cubic MnCo3 in Fm-3m | r2SCAN meta-GGA | compression modulus: 186 GPa
hexagonal Ti2CrB6 in P6/mmm | r2SCAN meta-GGA | compression modulus: 249 GPa
tetragonal MnSi2 in P4/mmm, (001)-oriented surface | r2SCAN meta-GGA | specific surface energy: 2.05 J/m²
hexagonal CaNiO3 in P6_322 | r2SCAN+U | formation energy per atom: -1.84 eV per atom